When ScAg8In2 (C2/m) is calculated with r²SCAN, the EFG Vzz (Sc) is -1.53 ×10²¹ V/m², the (Vxx − Vyy)/Vzz at the Sc site is 0.39, the Sc quadrupolar coupling magnitude is 8.15 MHz, the highest NQR transition frequency for Sc is 1.72 MHz, the EFG Vzz (In) is 2.34 ×10²¹ V/m² and the (Vxx − Vyy)/Vzz at the In site is 0.94. When hexagonal Pt2SnTb (P63/mmc, #194) is calculated with r²SCAN, the N(EF) is 0.45 per eV per atom. We ran r²SCAN on hexagonal AgPuSn (P63/mmc, #194) and found that its average Bader charge of Pu is 1.10 e, its average Bader charge of Ag is -0.54 e and its average Bader charge of Sn is -0.56 e. We ran r²SCAN on tetragonal AsLa8Sn5 (I-4, #82) and found that its Sn 5p electron count per atom (filled states) is 3.0, its occupied Sn 5p band centre relative to EF is -1.60 eV, its As 4s electron count per atom (filled states) is 1.6, its occupied As 4s band centre relative to EF is -10.62 eV, its As 4p electron count per atom (filled states) is 3.8 and its occupied As 4p band centre relative to EF is -2.74 eV. We ran r2SCAN+rVV10 on triclinic AuPS4 (P-1, #2) and found that its me* at 43° from c is 0.43 m_0, its electron effective mass along a direction 40° from the reciprocal axis c* is 1.0 m_0 and its effective electron mass along a direction 39° from [010] is 7.2 m_0. We ran HSE06 on GaCr4N3 (Cmcm) and found that its calculated energy band gap is 0.00 eV. We ran r2SCAN+rVV10 on Pd2ZrSe3 (P21/m) and found that its spectral position of the reflectivity minimum is 740 nm and its reflectance R(λ_dip) is 24 %. When tetragonal Ir6TiW (P4/mmm, #123) is calculated with r²SCAN, the closest Ir–Ir contact distance is 2.71 angstrom, the closest W–Ir contact distance is 2.72 angstrom and the closest Ti–Ir contact distance is 2.73 angstrom. We ran r²SCAN on rhombohedral Au4In2LaSc (R-3m, #166) and found that its La 5d electron count per atom (filled states) is 2.3, its occupied La 5d band centre relative to EF is -2.60 eV, its La 4f electron count per atom (filled states) is 0.2, its occupied La 4f band centre relative to EF is -2.33 eV, its Sc 3d electron count per atom (filled states) is 1.9 and its occupied Sc 3d band centre relative to EF is -2.72 eV. We ran r²SCAN on TlNdMo2O8 (P4/nnc) and found that its density of states effective mass for electrons is 2.2 m_0, its Nc at 300 K is 8e+19 per cm³, its gap to the next-higher conduction band is 0.00 eV, its hole effective mass mh* is 2.4 m_0, its density-of-states mass md* for holes is 4.6 m_0 and its hole effective density of states (Nv) at 300 K is 2.5e+20 per cm³. We ran r²SCAN on monoclinic PSc3Te2 (C2/m, #12) and found that its ρλ along the worst axis is 40.4 ×10⁻¹⁶ Ω m². When orthorhombic HfZn3Zr (Cmcm, #63) is calculated with r²SCAN, the average Bader charge of Hf is 1.05 e, the average Bader charge of Zr is 1.39 e and the average Bader charge of Zn is -0.81 e. When tetragonal PdRhSi2Sr (I-4m2, #119) is calculated with r²SCAN, the average Bader volume per Sr atom is 17.0 Å³, the average Bader volume per Rh atom is 20.3 Å³, the average Bader volume per Pd atom is 19.7 Å³ and the average Bader volume per Si atom is 16.7 Å³. We ran r²SCAN on hexagonal HfMn4Ta (P-6m2, #187) and found that its ħω_p is 1.54 eV, its root mean square (RMS) electron velocity on the Fermi surface is 1.63 ×10⁵ m/s, its ρ0 × λ is 37.5 ×10⁻¹⁶ Ω m², its ħω_p,min is 1.13 eV, its max. plasma freq. is 2.13 eV and its product of resistivity and electron mean free path along the most favourable axis is 20.1 ×10⁻¹⁶ Ω m². When monoclinic Cl8CrPb2Sr (P2/m, #10) is calculated with r2SCAN+U+rVV10, the calculated minimum direct band gap is 1.49 eV and the calculated SOC-corrected band gap is 1.45 eV. We ran r2SCAN+U+rVV10 on monoclinic Cl6KMo (C2/c, #15) and found that its formation energy from the elements is -1.27 eV per atom.